compound; space group; case; method; result; measured
stannite-type copper cadmium tin selenide; -; -1.6% biaxial strain in the (001) plane; HSE; calculated minimum direct band gap 0.599 eV; unstrained Cu2CdSnSe4 (tetragonal, I-42m): band gap = 0.89 eV
CaPbTi2S6; P4/mmm; on the lattice of SrPbTi2S6; GGA-PBEsol; calculated bandgap 0.00 eV; -